Simulation summary

When triclinic ordered Ag2HgSnSe1.5S2.5 (P1, No. 1) is calculated with LDA (remark: doubtful: it includes the strain energy of another functional's geometry), the formation enthalpy is -0.26 eV atom⁻¹. When a neutral U vacancy in UPS (P4/nmm) (24-atom cell) is calculated with PBEsol+D3(BJ)-ATM, the average DOS within approximately ±0.4 eV of the Fermi level is 1.442 states/eV per atom, the spin polarisation near the Fermi level is 58.36 %, the net μ_spin per cell is 11.52 μ_B and the maximum local spin moment is 1.569 μ_B. When Al_Zn (site 5 of 5) in trigonal ordered Mg0.375Zn0.625S0.875Se0.125 (P3m1, No. 156) (1 out of 15) is calculated with r2SCAN, the calculated widest band gap in the vicinity of the Fermi level is 1.994 eV and the calculated gap between the highest occupied and lowest unoccupied levels is 0.000 eV. We ran LDA on orthorhombic Ti3SiO (Cmcm, No. 63) and found that its average DOS within approximately ±0.2 eV of the Fermi level is 0.459 states/eV per atom.